| Formula | Space group | Method | Remark | Lowest optical phonon frequency at Γ (imaginary shown as negative) [cm⁻¹] |
|---|---|---|---|---|
| LuGeTe3 | #162 | SevenNet-0+D3(BJ) (machine-learned potential) | - | 37.38 |
| FeGa | #63 | hybrid DFT (HSE06) | not the ground state | 47.85 |